Calculated properties

Within r2SCAN meta-GGA, SrGeTeO6 (#149) is found to have a lattice thermal conductivity along a at 300 K by the Boltzmann equation in r2SCAN of 12.31 W/(m K), a lattice thermal conductivity along b at 300 K by the Boltzmann equation in r2SCAN of 12.31 W/(m K), a lattice thermal conductivity along c at 300 K by the Boltzmann equation in r2SCAN of 5.71 W/(m K), a free path beyond which half of the heat is carried at 300 K by the Boltzmann equation in r2SCAN of 34.7 nm, a mean lattice thermal conductivity with one isotope of each element at 300 K by the Boltzmann equation in r2SCAN of 10.29 W/(m K) and a share of the heat-carrying phonons' scattering that is by four-phonon collisions at 300 K by the Boltzmann equation in r2SCAN of 5.0 %. RbY(TeO3)2 (#62) was studied in r2SCAN meta-GGA, where its lattice thermal conductivity along a at 300 K by the Boltzmann equation in r2SCAN equals 0.88 W/(m K), its lattice thermal conductivity along b at 300 K by the Boltzmann equation in r2SCAN equals 1.88 W/(m K), its lattice thermal conductivity along c at 300 K by the Boltzmann equation in r2SCAN equals 0.75 W/(m K), its free path beyond which half of the heat is carried at 300 K by the Boltzmann equation in r2SCAN equals 12.5 nm, its mean lattice thermal conductivity with one isotope of each element at 300 K by the Boltzmann equation in r2SCAN equals 1.18 W/(m K) and its share of the heat-carrying phonons' scattering that is by four-phonon collisions at 300 K by the Boltzmann equation in r2SCAN equals 20.5 %. InGa2AlO6 (C2/c) was studied in r2SCAN meta-GGA, where its lattice thermal conductivity along a at 300 K by the Boltzmann equation in r2SCAN equals 10.37 W/(m K), its lattice thermal conductivity along b at 300 K by the Boltzmann equation in r2SCAN equals 12.37 W/(m K), its lattice thermal conductivity along c at 300 K by the Boltzmann equation in r2SCAN equals 16.63 W/(m K), its free path beyond which half of the heat is carried at 300 K by the Boltzmann equation in r2SCAN equals 118.2 nm, its mean lattice thermal conductivity with one isotope of each element at 300 K by the Boltzmann equation in r2SCAN equals 13.25 W/(m K) and its share of the heat-carrying phonons' scattering that is by four-phonon collisions at 300 K by the Boltzmann equation in r2SCAN equals 3.7 %. LaGaOSe2 (Pca21) was studied in r2SCAN meta-GGA, where its lattice thermal conductivity along a at 300 K by the Boltzmann equation in r2SCAN equals 4.47 W/(m K), its lattice thermal conductivity along b at 300 K by the Boltzmann equation in r2SCAN equals 2.06 W/(m K), its lattice thermal conductivity along c at 300 K by the Boltzmann equation in r2SCAN equals 5.25 W/(m K), its free path beyond which half of the heat is carried at 300 K by the Boltzmann equation in r2SCAN equals 31.7 nm, its mean lattice thermal conductivity with one isotope of each element at 300 K by the Boltzmann equation in r2SCAN equals 3.99 W/(m K) and its share of the heat-carrying phonons' scattering that is by four-phonon collisions at 300 K by the Boltzmann equation in r2SCAN equals 6.4 %. Ca2YbO3 (P-3m1) was studied in r2SCAN meta-GGA (remark: without scattering by electrons), where its lattice thermal conductivity along a at 300 K by the Boltzmann equation in r2SCAN equals 11.87 W/(m K), its lattice thermal conductivity along b at 300 K by the Boltzmann equation in r2SCAN equals 11.87 W/(m K), its lattice thermal conductivity along c at 300 K by the Boltzmann equation in r2SCAN equals 5.06 W/(m K), its mean lattice thermal conductivity with one isotope of each element at 300 K by the Boltzmann equation in r2SCAN equals 9.86 W/(m K) and its lattice thermal conductivity in its best direction at 300 K by the Boltzmann equation in r2SCAN equals 11.87 W/(m K). Within r2SCAN+rVV10, Ta2Se9 (#2) is found to have a lattice thermal conductivity along a at 300 K by the Boltzmann equation in r2SCAN of 1.63 W/(m K), a lattice thermal conductivity along b at 300 K by the Boltzmann equation in r2SCAN of 1.36 W/(m K), a lattice thermal conductivity along c at 300 K by the Boltzmann equation in r2SCAN of 1.33 W/(m K), a free path beyond which half of the heat is carried at 300 K by the Boltzmann equation in r2SCAN of 28.4 nm, a mean lattice thermal conductivity with one isotope of each element at 300 K by the Boltzmann equation in r2SCAN of 1.64 W/(m K) and a share of the heat-carrying phonons' scattering that is by four-phonon collisions at 300 K by the Boltzmann equation in r2SCAN of 13.0 %. AgZnGaS3 (#8) was studied in r2SCAN meta-GGA, where its lattice thermal conductivity along a at 300 K by the Boltzmann equation in r2SCAN equals 2.72 W/(m K), its lattice thermal conductivity along b at 300 K by the Boltzmann equation in r2SCAN equals 3.73 W/(m K), its lattice thermal conductivity along c at 300 K by the Boltzmann equation in r2SCAN equals 2.77 W/(m K), its free path beyond which half of the heat is carried at 300 K by the Boltzmann equation in r2SCAN equals 94.4 nm, its mean lattice thermal conductivity with one isotope of each element at 300 K by the Boltzmann equation in r2SCAN equals 3.18 W/(m K) and its share of the heat-carrying phonons' scattering that is by four-phonon collisions at 300 K by the Boltzmann equation in r2SCAN equals 27.3 %. Li2SrGeS4 (#121) was studied in r2SCAN meta-GGA, where its lattice thermal conductivity along a at 300 K by the Boltzmann equation in r2SCAN equals 3.57 W/(m K), its lattice thermal conductivity along b at 300 K by the Boltzmann equation in r2SCAN equals 3.57 W/(m K), its lattice thermal conductivity along c at 300 K by the Boltzmann equation in r2SCAN equals 2.83 W/(m K), its free path beyond which half of the heat is carried at 300 K by the Boltzmann equation in r2SCAN equals 20.8 nm, its mean lattice thermal conductivity with one isotope of each element at 300 K by the Boltzmann equation in r2SCAN equals 3.37 W/(m K) and its share of the heat-carrying phonons' scattering that is by four-phonon collisions at 300 K by the Boltzmann equation in r2SCAN equals 7.2 %. LaAsP4 (P21/m) was studied in r2SCAN meta-GGA, where its lattice thermal conductivity along a at 300 K by the Boltzmann equation in r2SCAN equals 2.95 W/(m K), its lattice thermal conductivity along b at 300 K by the Boltzmann equation in r2SCAN equals 5.51 W/(m K), its lattice thermal conductivity along c at 300 K by the Boltzmann equation in r2SCAN equals 4.53 W/(m K), its free path beyond which half of the heat is carried at 300 K by the Boltzmann equation in r2SCAN equals 53.3 nm, its mean lattice thermal conductivity with one isotope of each element at 300 K by the Boltzmann equation in r2SCAN equals 4.19 W/(m K) and its share of the heat-carrying phonons' scattering that is by four-phonon collisions at 300 K by the Boltzmann equation in r2SCAN equals 5.3 %. Within r2SCAN+rVV10, Cd2ZnS3 (#9) is found to have a lattice thermal conductivity along a at 300 K by the Boltzmann equation in r2SCAN of 7.59 W/(m K), a lattice thermal conductivity along b at 300 K by the Boltzmann equation in r2SCAN of 6.68 W/(m K), a lattice thermal conductivity along c at 300 K by the Boltzmann equation in r2SCAN of 7.26 W/(m K), a free path beyond which half of the heat is carried at 300 K by the Boltzmann equation in r2SCAN of 143.7 nm, a mean lattice thermal conductivity with one isotope of each element at 300 K by the Boltzmann equation in r2SCAN of 7.41 W/(m K) and a share of the heat-carrying phonons' scattering that is by four-phonon collisions at 300 K by the Boltzmann equation in r2SCAN of 23.3 %. SrGa4O7 (#15) was studied in r2SCAN meta-GGA, where its lattice thermal conductivity along a at 300 K by the Boltzmann equation in r2SCAN equals 4.41 W/(m K), its lattice thermal conductivity along b at 300 K by the Boltzmann equation in r2SCAN equals 3.85 W/(m K), its lattice thermal conductivity along c at 300 K by the Boltzmann equation in r2SCAN equals 6.34 W/(m K), its free path beyond which half of the heat is carried at 300 K by the Boltzmann equation in r2SCAN equals 36.5 nm, its mean lattice thermal conductivity with one isotope of each element at 300 K by the Boltzmann equation in r2SCAN equals 4.90 W/(m K) and its share of the heat-carrying phonons' scattering that is by four-phonon collisions at 300 K by the Boltzmann equation in r2SCAN equals 11.7 %. Within r2SCAN+rVV10, chalcopyrite BeSnP2 is found to have a lattice thermal conductivity along a at 300 K by the Boltzmann equation in r2SCAN of 36.43 W/(m K), a lattice thermal conductivity along b at 300 K by the Boltzmann equation in r2SCAN of 36.43 W/(m K), a lattice thermal conductivity along c at 300 K by the Boltzmann equation in r2SCAN of 32.57 W/(m K), a free path beyond which half of the heat is carried at 300 K by the Boltzmann equation in r2SCAN of 414.6 nm, a mean lattice thermal conductivity with one isotope of each element at 300 K by the Boltzmann equation in r2SCAN of 41.46 W/(m K) and a share of the heat-carrying phonons' scattering that is by four-phonon collisions at 300 K by the Boltzmann equation in r2SCAN of 7.0 %. Within r2SCAN meta-GGA, MgSbF5 (#14) is found to have a lattice thermal conductivity along a at 300 K by the Boltzmann equation in r2SCAN of 2.23 W/(m K), a lattice thermal conductivity along b at 300 K by the Boltzmann equation in r2SCAN of 1.85 W/(m K), a lattice thermal conductivity along c at 300 K by the Boltzmann equation in r2SCAN of 1.79 W/(m K), a free path beyond which half of the heat is carried at 300 K by the Boltzmann equation in r2SCAN of 10.7 nm, a mean lattice thermal conductivity with one isotope of each element at 300 K by the Boltzmann equation in r2SCAN of 1.87 W/(m K) and a share of the heat-carrying phonons' scattering that is by four-phonon collisions at 300 K by the Boltzmann equation in r2SCAN of 14.6 %. K2Ba2O3 (#12) was studied in r2SCAN meta-GGA, where its lattice thermal conductivity along a at 300 K by the Boltzmann equation in r2SCAN equals 1.65 W/(m K), its lattice thermal conductivity along b at 300 K by the Boltzmann equation in r2SCAN equals 2.59 W/(m K), its lattice thermal conductivity along c at 300 K by the Boltzmann equation in r2SCAN equals 1.46 W/(m K), its free path beyond which half of the heat is carried at 300 K by the Boltzmann equation in r2SCAN equals 18.4 nm, its mean lattice thermal conductivity with one isotope of each element at 300 K by the Boltzmann equation in r2SCAN equals 1.87 W/(m K) and its share of the heat-carrying phonons' scattering that is by four-phonon collisions at 300 K by the Boltzmann equation in r2SCAN equals 9.0 %. MgZn3S4 (P-43m) was studied in r2SCAN meta-GGA, where its lattice thermal conductivity along a at 300 K by the Boltzmann equation in r2SCAN equals 18.99 W/(m K), its lattice thermal conductivity along b at 300 K by the Boltzmann equation in r2SCAN equals 18.99 W/(m K), its lattice thermal conductivity along c at 300 K by the Boltzmann equation in r2SCAN equals 18.99 W/(m K), its free path beyond which half of the heat is carried at 300 K by the Boltzmann equation in r2SCAN equals 280.3 nm, its mean lattice thermal conductivity with one isotope of each element at 300 K by the Boltzmann equation in r2SCAN equals 19.70 W/(m K) and its share of the heat-carrying phonons' scattering that is by four-phonon collisions at 300 K by the Boltzmann equation in r2SCAN equals 11.6 %. Within r2SCAN+rVV10, chalcopyrite copper aluminum diselenide is found to have a lattice thermal conductivity along a at 300 K by the Boltzmann equation in r2SCAN of 6.07 W/(m K), a lattice thermal conductivity along b at 300 K by the Boltzmann equation in r2SCAN of 6.07 W/(m K), a lattice thermal conductivity along c at 300 K by the Boltzmann equation in r2SCAN of 6.37 W/(m K), a free path beyond which half of the heat is carried at 300 K by the Boltzmann equation in r2SCAN of 157.7 nm, a mean lattice thermal conductivity with one isotope of each element at 300 K by the Boltzmann equation in r2SCAN of 6.22 W/(m K) and a share of the heat-carrying phonons' scattering that is by four-phonon collisions at 300 K by the Boltzmann equation in r2SCAN of 16.5 %.